Simulation summary

At the DFT (r2SCAN) level, the (001) surface of Pr2O2Te in I4/mmm (ending in half a plane of Te over Pr) (remark: 4f levels left out) shows a tensile surface stress τ averaged over in-plane directions of 0.2 N/m.

At the DFT (r2SCAN) level, KBi2CuS4(130) in Cmc21, orthorhombic (Cu-terminated, with K beneath) shows a surface energy of 0.33 J m⁻².

According to DFT (r2SCAN), a dilute Zr solute in CoSn2 in I4/mcm (remark: it replaces Sn; with a chemical potential of 0.0 eV for the replaced atom) has an enthalpy of dissolution of the solute from its elemental form of -1.20 eV.

At the DD-RSH-CAM level, the V_Se defect in CdZn4Te4Se in Imm2, orthorhombic shows a charge-state transition level (2+/0) referenced to the VBM of 0.72 eV, a charge-state transition level (2+/0) under the CBM of 1.76 eV, a charge-state transition level (0/1−) referenced to the VBM of 2.00 eV, a charge-state transition level (0/1−) under the CBM of 0.48 eV, a charge-state transition level (1−/2−) referenced to the VBM of 2.07 eV and a charge-state transition level (1−/2−) under the CBM of 0.41 eV.

According to r2SCAN with HSE06 band edges, the P_i defect in RbNaZn2P2 in P-3m1, trigonal (in the growth that favours it most) (remark: further charges may be stable) has a formation energy ΔEf with the Fermi level at the center of the bandgap of 1.38 eV.

According to r2SCAN+rVV10, CaRuB in P4/nmm has a theoretical band gap Eg of 0.00 eV.

At the RPA+ on HSE06's orbitals level, vacancy-assisted diffusion of substitutional C on Si sites in diamond-cubic elemental silicon (q = 0, unpaired electrons: 2) (remark: If the spin changes on the way, to 0 unpaired electrons, the barrier in r2SCAN could be as low as 2.46 eV; If the spin changes on the way, to 0 unpaired electrons, the barrier in HSE06 could be as low as 2.37 eV; The program warned of gap_may_close and lost_moment; this method missed its lab check) shows an activation energy for 3D migration of 2.47 eV.

At the hybrid DFT (HSE06) level, CuNiF4(100) in P21/c, monoclinic (F-terminated, with Ni beneath, from the bulk band edges) shows an ionization potential (IP) of 8.84 eV.

At the hybrid DFT (HSE06) level, Mg on In's site next to Zr on In's site in bixbyite In2O3 in Ia-3 shows a magnetic moment (q = +1) of 1 μB and a magnetic moment (q = 0) of 0 μB.

According to DFT (r2SCAN), YMg11Pd(010) in C2/m, monoclinic (terminated by a half layer of Mg, with 2 Mg and 2 Mg beneath) has a Mg surface-atom displacement along the outward normal, referenced to the slab center of -0.52 Å.

At the DFT (r2SCAN) level, a neutral S vacancy in LaS2 in Pnma (site 4c at 0.1 0.25 0.66, S-rich) shows a formation energy before geometry optimization of 1.41 eV and a change in net magnetic moment of 0.0 μB.

According to hybrid DFT (HSE06), In on Ga's site next to N on O's site in β-Ga2O3 in C2/m (remark: In_Ga–N_O(+5) can rearrange into a lower defect; the host may rearrange around In_Ga–N_O(+5); In_Ga–N_O(+5) may not be converged) has a binding energy (In_Ga^{×} + N_O^{••••} + h⁺ -> (In_Ga–N_O)^{•••••}, isolated defects minus complex) of -1.51 eV.